[r2SCAN+rVV10] one adsorbed Ni atom on a (0001)-oriented Ru substrate compressed by 3% along both in-plane directions: distance to the nearest Ru atom (at the easiest hop's saddle) = 2.35 Å, height above the clean surface's outermost atom (at the easiest hop's saddle) = 1.91 Å, Bader charge (at the easiest hop's saddle) = 0.11 e, magnitude of its Hirshfeld spin moment (at the easiest hop's saddle) = 0.88 μB
[rev-vdW-DF2] single P adatom on clean RuAl(110): distance to the nearest Ru atom (at its lowest site) = 2.22 Å, height above the clean surface's outermost atom (at its lowest site) = 1.63 Å, Bader charge (at its lowest site) = -0.37 e, magnitude of its Hirshfeld spin moment (at its lowest site) = 0.00 μB
[r2SCAN+rVV10] Cu/Ru(2 ML)/Pt(111) (single adatom, pseudomorphic film) (remark: the added element's arrangement is assumed): distance to the nearest Ru atom (at the easiest hop's saddle) = 2.44 Å, height above the clean surface's outermost atom (at the easiest hop's saddle) = 1.93 Å, Bader charge (at the easiest hop's saddle) = 0.01 e, magnitude of its Hirshfeld spin moment (at the easiest hop's saddle) = 0.00 μB